DFT results

Formula & Symmetry & Case & Method & Result \\
\hline
BaVO2(PO4) & P21/c & (10-2) surface, ending in O over O & r²SCAN & filled surface states above valence top 0.15 eV; empty surface states below conduction bottom 0.10 eV; tensile surface stress averaged over directions 1.2 N/m \\
OsMg2BaH8 & No. 131 & (1 0 1) facet, terminated by a half-occupied layer of H, with H beneath & r²SCAN & filled surface states above valence top 0.53 eV; tensile surface stress averaged over directions 0.3 N/m \\